Computed values

[r2SCAN + a Boltzmann size-effect model] LiRh3 in Imm2, (011) top surface, current in that plane and perpendicular to [100], single crystal with fully diffuse surfaces (remark: not checked against measurements; its bulk resistivity comes from a calculation that missed its lab check): film resistivity ρ at t = 5 nm, T = 295 K = 27.6 micro-ohm cm, film resistivity ρ at t = 10 nm, T = 295 K = 22.2 micro-ohm cm, film resistivity ρ at t = 20 nm, T = 295 K = 19.5 micro-ohm cm